Simulation summary

| crystal | space group | method | calculated minimum direct band gap with spin-orbit coupling [eV] |
|---|---|---|---|
| triclinic C18H12F4I2N2 | P-1, #2 | r2SCAN+rVV10 | 3.43 |
| monoclinic PtICl3 | C2/m, #12 | r2SCAN+rVV10 | 0.69 |
| orthorhombic SbBrF8 | Pcca, #54 | r2SCAN+rVV10 | 3.37 |
| monoclinic HgBiO2Br | P21/m, #11 | r2SCAN+rVV10 | 2.32 |
| orthorhombic tantalum(V) fluoride | Pnma, #62 | r2SCAN+rVV10 | 6.39 |
| monoclinic Cu2KIBr2 | P21/m, #11 | r2SCAN+rVV10 | 2.26 |
| SnBr4·5H2O | C2/c | r2SCAN+rVV10 | 2.75 |
| orthorhombic In2Tl2TeSe3 | Fmm2, #42 | r2SCAN+rVV10 | 0.63 |
| orthorhombic sodium orthostannate | Cmcm, #63 | DFT (r2SCAN) | 2.66 |
| monoclinic silver hexafluorotantalate | C2/m, #12 | DFT (r2SCAN) | 3.79 |
| BaSb2Xe5F22 | Fmmm | DFT (r2SCAN) | 3.44 |
| monoclinic AcHCl2 | P21/m, #11 | DFT (r2SCAN) | 4.61 |
| PtS2Cl6 | P-1 | r2SCAN+rVV10 | 1.89 |
| monoclinic MgTlPS4 | P21/m, #11 | DFT (r2SCAN) | 2.17 |
| triclinic AlHg2TlCl4 | P1, #1 | r2SCAN+rVV10 | 2.03 |
| YVCo2Sb2 | Pmn21 | DFT (r2SCAN) | 0.95 |
| monoclinic BiMgO5P | P21/c, #14 | DFT (r2SCAN) | 4.01 |
| triclinic Sn2LaTlCl8 | P-1, #2 | r2SCAN+rVV10 | 3.60 |
| Tl3SbBr6 | P21/c | r2SCAN+rVV10 | 1.77 |
| RbLiHgS2 | I-4m2 | r2SCAN+rVV10 | 1.49 |
| trigonal PbKAsCl6 | P312, #149 | r2SCAN+rVV10 | 3.09 |
| K2HfCl8 | C2/m | r2SCAN+rVV10 | 3.24 |
| monoclinic Pt4CaP6 | C2/c, #15 | DFT (r2SCAN) | 0.66 |
| Hg3GeO2F6 | P-3m1 | r2SCAN+rVV10 | 2.33 |